According to r2SCAN with HSE06 band edges, a missing Ca atom in calcium zinc nitride (Ca₂ZnN₂) [I4/mmm] (remark: further charges may be stable) has a transition level above valence band (+2/-2) of 0.54 eV and a transition level below conduction band (+2/-2) of 1.11 eV.
According to r2SCAN+rVV10 with HSE06 band edges, K on Mg's site in K2Mg2AsP [P4mm] (in the growth that favours it most) (remark: further charges may be stable) has a formation energy with Fermi level at valence band top (charge 0) of 2.11 eV and a formation energy with Fermi level at valence band top (charge -1) of 2.58 eV.